DFT results

compound  case  functional  remark  result
otherwise H-covered Si(110)  band of the symmetric Ge-H stretch of GeH3 bonded to Ge (one mode per cell) at the reacting site before the step GeH3* → GeH* + H2(g) (at two bonded surface atoms (Ge-GeH3 and Ge-H)), 1.3 nm² cell  DFT (PBEsol)  not checked against measurements; rough, from few k-points  infrared band strength per cell, summed over the two in-plane axes 0.3 km/mol
methylated amorphous SiO2 with 2.8 Si-CH3/nm² and 1.4 OH/nm² (model of SiOCH)  reaction O-H* + Hf(NMe2)4 → O-Hf(NMe2)3* + HNMe2 (Hf(NMe2)4 = tetrakis(dimethylamido)hafnium) at a full inhibitor layer of (dimethylamino)trimethylsilane (bound by SiMe3(NMe2) + H* → SiC3H9* + C2H7N; 0.7 per nm²), A = 1.45 nm² per cell  r2SCAN+rVV10  not checked against measurements; one patch of a glass that a learned potential made; the slab may have a lower form  reaction energy before product desorption, relative to the separated reactants -1.55 eV; energy of the separated products relative to the separated reactants -0.90 eV